Simulation summary

C14 YMg2(10-11), terminated by 2 Mg over Mg by r²SCAN → work function 3.62 eV